According to r²SCAN molecular dynamics, one impact of a neutral 35 eV Ar atom on clean MgO(100) surface (θ = 0°, impact point 0.1 Å from the topmost atom, O, trajectory 0.09 Å from top-level O and 0.10 Å from Mg lying 2.1 Å beneath the top, T = 0 K, at the instant of maximum force on the projectile) (remark: the total energy wasn't well conserved; one trajectory, not a mean) has a projectile kinetic energy of 17.16 eV.
At the r²SCAN molecular dynamics level, one impact of a neutral 25 eV Ar atom on Si(111), with one H on each top Si atom, after 5.2 exchanges per nm² of H for F (incident along the normal, on a line that passes 1.28 Å from F 1.6 Å above the top and 1.25 Å from Si 0.1 Å below the top, slab at 0 K, depths below the host's highest atom, negative above it) (remark: one trajectory, not a mean) shows a projectile KE after 32.6 fs of 16.07 eV, a projectile KE after 39.9 fs of 13.54 eV, a projectile KE after 87.9 fs of 3.58 eV, a projectile KE after 227.4 fs of 0.91 eV, a projectile KE after 336.9 fs of 0.18 eV and a projectile KE after 498.9 fs of 0.49 eV.
According to r²SCAN molecular dynamics, one impact of a neutral 50 eV Ar atom on reconstructed amorphous SiO2 with F (θi = 0°, aim point 0.1 Å off the centre of the largest gap between the top atoms, impact parameters 1.84 Å to F (0.5 Å below the top) and 1.56 Å to O (1.2 Å below the top), T = 0 K, depth zero at the host's topmost atom and positive inward) (remark: the total energy wasn't well conserved; one trajectory, not a mean; a learned potential made the glass) has a projectile KE after 539.3 fs of 0.08 eV.
According to r²SCAN molecular dynamics, one impact of a neutral 25 eV Kr atom on clean TiN(100) surface (θ = 0°, impact parameters 1.08 Å to the topmost N and 1.12 Å to Ti 0.2 Å below the top, T = 0 K, depth z positive into the slab from the highest host atom, z < 0 above it) (remark: one trajectory, not a mean) has a projectile KE after 51.3 fs of 3.37 eV, a projectile KE after 92.9 fs of 0.12 eV, a projectile KE after 157.5 fs of 5.20 eV, a projectile KE after 174.3 fs of 7.13 eV, a projectile KE after 190.5 fs of 7.89 eV and a projectile KE after 219 fs of 7.98 eV.
According to r²SCAN molecular dynamics, one impact of a neutral 25 eV Ar atom on initially bare monoclinic HfO2(-111), after adding 10.7 HCl per nm² (perpendicular impact, aimed 1.65 Å laterally from a Cl atom 1.4 Å beneath the top and 0.67 Å from a H atom 4.0 Å beneath the top, 0 K slab, at the instant of greatest force on the projectile) (remark: the total energy wasn't well conserved; one trajectory, not a mean) has a projectile kinetic energy of 9.61 eV.